Calculated properties

r²SCAN gives the orthorhombic Cs3NaTe4 (010) surface in Immm (thickness t = 12.9 Å) an electron affinity χ of 2.81 eV.
r²SCAN gives the orthorhombic Ag2SnSe2Te (010) surface in Cmc21 (thickness t = 11.3 Å) an electron affinity χ of 4.56 eV.
SCAN+rVV10 predicts that the (100) surface of In3Al2AsSb4 in I-4m2 (8.9 Å film) has an electron affinity χ of 4.07 eV.
LDA gives the (100) surface of Ba2Sr2P2O in I4/mmm (9.6 Å film) an electron affinity χ of 1.77 eV.
HSE gives the (101) surface of U2SbN2 in I4/mmm (7.3 Å film) (remark: doubtful) an electron affinity χ of 2.27 eV.
GGA-PBEsol gives a 2D form of Ag2WSe4 an electron affinity χ of 3.91 eV.
r2SCAN+D4 predicts that the (100) surface of InAlS2 in I4/mcm (11.7 Å film) has an electron affinity χ of 5.08 eV.
SCAN+rVV10 predicts that a 2D form of monoclinic TlHCl2 in P21/m (N = 3 layers) has an electron affinity χ of 3.56 eV.
r²SCAN predicts that the monoclinic In5N2As2Sb (010) surface in Cm (thickness t = 8.0 Å) has an electron affinity χ of 4.18 eV.
HSE gives the monoclinic K2AgAuS2 (100) surface in C2/m (thickness t = 12.1 Å) an electron affinity χ of 1.66 eV.
r²SCAN gives the monoclinic ThTlTe2Br (010) surface in P21/m (thickness t = 8.9 Å) an electron affinity χ of 3.66 eV.
HISS gives a sheet of Sn2HfF8 an electron affinity χ of 1.29 eV.
LDA predicts that the monoclinic GaAl2PSb2 (010) surface in Cm (thickness t = 8.4 Å) has an electron affinity χ of 4.17 eV.
GGA-PBEsol predicts that the tetragonal Na2HgSnSe4 (100) surface in I-4 (thickness t = 6.7 Å) has an electron affinity χ of 3.84 eV.
MS0 predicts that the tetragonal YScIn2N4 (110) surface in P4mm (thickness t = 11.7 Å) has an electron affinity χ of 2.85 eV.
HSE predicts that the orthorhombic Cd4ZnS4Se (010) surface in Imm2 (thickness t = 6.1 Å) has an electron affinity χ of 3.75 eV.
EV93 gives the monoclinic Li2PbGeS3Se (010) surface in Cm (thickness t = 9.2 Å) an electron affinity χ of 2.49 eV.
HISS+SOC predicts that the orthorhombic cesium tribromide (010) surface in Pnma (thickness t = 13.1 Å) has an electron affinity χ of 3.48 eV.
r2SCAN+D4 predicts that the monoclinic CsAuTeSe2 (001) surface in C2/c (thickness t = 14.5 Å) has an electron affinity χ of 3.21 eV.
GGA-PBEsol predicts that the (100) surface of orthorhombic potassium cuprate(III) in Cmcm (thickness t = 4.5 Å) has an electron affinity χ of 2.38 eV.
GGA-PBEsol predicts that the tetragonal Fr2MgF4 (100) surface in I4/mmm (thickness t = 6.3 Å) has an electron affinity χ of 1.60 eV.
HSE gives the trigonal Na2ThP2 (11-20) surface in P-3m1 (thickness t = 10.9 Å) an electron affinity χ of 2.46 eV.
HSE06+D3(BJ) gives a sheet of Hf2Sn3S9Se in Cm (2 layers) an electron affinity χ of 5.13 eV.
r2SCAN+SOC predicts that the monoclinic TlCuTiTe3 (010) surface in P21/m (thickness t = 7.8 Å) has an electron affinity χ of 4.24 eV.